First-principles data

Compound & Case & Theory & Remark & Maximum backward pull on the departing fragment [eV/Å] & Rise of the leaving fragment at the point of greatest force pulling it back [Å] \\
\hline
rearranged form of bare monoclinic HfO2(001), then modified (O replaced by 2 Cl: 2.8 per nm²) & recoil ejection of HfCl from the surface, kick along the outward normal to the group HfCl as a whole with ligands that it shared with its neighbours, which has 4 Hf-O, 1 Hf-Cl and 1 Cl-Hf bonds to the surface and whose Hf lies 3.39 Å below the highest atom, 1.06 nm² cell at 0 K, one trajectory after a recoil of 17.78 eV, the departing fragment being the kicked atoms with any ligands that hung on them, less any that have broken away & r²SCAN molecular dynamics & may be off, as the trajectory didn't conserve energy well & 7.83 & 0.83 \\